{"formula": "GeSiO4", "sg": "P21/c", "case": "+1.5% uniaxial strain along [001]", "xc": "PBEsol", "volume [Å³/atom]": 8.7}
{"formula": "cubic yttrium platinum bismuthide", "sg": "F-43m", "xc": "PBE", "volume [Å³/atom]": 25.6}